First-principles data

An O atom (in C4H10AlO; bonded to C and Al, and to Al of the surface) of reacted AlMe2(OiPr) (split into C4H10AlO (on Al and N) and CH3 (on Al)) on pristine AlN (10-10) facet (adsorbed at an areal density of 0.59/nm²) was studied in HSE06 ΔSCF on r2SCAN+rVV10 geometries (remark: not checked against measurements; other products may be lower), where its core-level O 1s binding-energy shift (relative to O bonded to C and Al in gaseous AlMe2(OiPr)) equals 0.41 eV.
Within DD-PBE0, an O vacancy in amorphous In-Ga-Sn-Zn oxide (In:Ga:Sn:Zn = 2:1:1:2) (E<sub>F</sub> at the CBM, referenced to ½O<sub>2</sub>) (remark: a learned potential made the glass; not checked against measurements) is found to have a standard deviation over sites of the formation energy (charge +2) of 0.74 eV.
The point defect Ag<sub>Y</sub> in rhombohedral yttrium oxide fluoride (#166) was studied in r2SCAN with HSE06 band edges (remark: less sure for a partly filled d or f shell; the host's gap may be too narrow), where its transition level above valence band (0/-1) equals 1.72 eV, its transition level below conduction band (0/-1) equals 4.92 eV, its transition level above valence band (-1/-2) equals 2.73 eV and its transition level below conduction band (-1/-2) equals 3.91 eV.
Within ωB97M-V//ωB97X-D3(BJ), the gas-phase dissociative ionization e⁻ + ScCl2(NHtBu) → ScCl(NHtBu)⁺ + Cl + 2 e⁻ (remark: not checked against measurements) is found to have a thermochemical threshold energy at 0 K of 11.12 eV.
Within LAK ΔSCF on r2SCAN geometries, an O atom (of a hydroxyl; neighbours Ga at 1.86 Å (which has 4 O), Zn at 2.07 Å (5 O); H at 0.969 Å; 0.97 Å from the defect) at interstitial H (charge -1; as a hydroxyl; nearest metals Ga at 2.3 Å, Zn at 2.5 Å, Zn at 3.0 Å, In at 3.2 Å and Zn at 3.4 Å) in amorphous In-Ga-Zn oxide (In:Ga:Zn = 1:3:2) (remark: a learned potential made the glass; metals trap two of the electrons, and in HSE06 such forms are almost never as stable as charge +1; without the cell's charged background, about 0.2 eV higher per unit of positive charge) is found to have a core-level O 1s binding-energy shift (relative to its element's mean in the defect-free film) of 2.01 eV.
Within HSE06, interstitial Mn in alpha-AlF3 (R-3c) (with the pure elements as reservoirs) (remark: a lower state may be missing; the guest may have taken a host atom's site; a hybrid suits this metal reservoir poorly; not checked against measurements) is found to have a formation energy with Fermi level at valence band top (charge +4) of -11.15 eV, a formation energy with Fermi level at valence band top (charge +3) of -11.03 eV and a formation energy with Fermi level at valence band top (charge -1) of 14.80 eV.
CH<sub>3</sub>OH(ads) → CH<sub>2</sub>OH(ads) + H(ads) on Ru(0001) at a CO precoverage of 5.9 nm⁻² (simulation cell of 1.02 nm² in the surface plane) was studied in r2SCAN+rVV10//rev-vdW-DF2 (remark: not checked against measurements), where its reaction energy (each species adsorbed separately) equals -0.17 eV.
C on O's site next to Y on Hf's site in monoclinic HfO2 (P21/c) (in its lowest form at each charge) was studied in HSE06 (remark: the supercell may bias an open shell's anisotropy; not checked against measurements), where its lowest principal value of the elastic dipole (positive if it expands the crystal) (charge 0) equals 5.4 eV, its middle principal value of the elastic dipole (positive if it expands the crystal) (charge 0) equals 12.7 eV and its highest principal value of the elastic dipole (positive if it expands the crystal) (charge 0) equals 20.5 eV.
polar orthorhombic (Pca21) Hf<sub>0.5</sub>Zr<sub>0.5</sub>O<sub>2</sub> with Sc on 3.12% of the cation sites and F on 1.56% of the anion sites (unstressed, one Zr<sub>16</sub>Hf<sub>15</sub>ScO<sub>63</sub>F SQS, uniform polarization inversion, SA-type oxygen displacement across the cation planes, Pbcm structure on the path) was studied in r2SCAN+rVV10 (remark: this method missed its lab check; real films switch at far lower fields), where its intrinsic coercive field from the path's steepest slope (forward) equals 15.2 MV/cm and its intrinsic coercive field from the path's steepest slope (backward) equals 15.2 MV/cm.
The Cl<sub>i</sub>-C<sub>Si</sub> complex in elemental silicon-I (spin magnetic moments of 1 and 0 μB in charge states 0 and -1, respectively, metastable in charge state -1) was studied in DD-r2SCAN (remark: one charge would lose its carrier to a band), where its transition level above valence band (0/-1) equals 1.19 eV and its transition level below conduction band (0/-1) equals -0.04 eV.
Within DD-PBE0 on r2SCAN geometries, an extra La atom in amorphous ZrSiO4 (mean over cells' lowest sites) (remark: not checked against measurements; a learned potential made the glass; charge or spin leaves the guest in some cells) is found to have a transition level above valence band (+3/+2) of 4.80 eV.
the reaction Mo((CH3)3CN)2Cl2* + O* → Mo(CH3C(CH2)(CH3)N)((CH3)3CN)Cl2* + OH* on Mo(110) precovered with 9.1 O per nm² (simulation cell of 1.75 nm² in the surface plane) was studied in RPBE//rev-vdW-DF2 (remark: the clean surface's cell may differ in width), where its energy of the transition state less that on the clean surface, both relative to the gas equals 2.62 eV.